Computed values

ordered In$_{0.25}$Ga$_{0.5}$Al$_{0.25}$P (No. 160) by SevenNet-0 (machine-learned potential) → volume 22.2 Å³/atom
Be$_4$CsP$_3$ (No. 123), at 4 gigapascals by PET-OMat-S (machine-learned potential) → volume 16.1 Å³/atom
HfZrMo4 (F-43m) by MACE-MPA-0 (machine-learned potential) → volume 18.1 Å³/atom
Cd2SnPbPAs3 (P1) by PET-OMAD-S (machine-learned potential) → volume 27.9 Å³/atom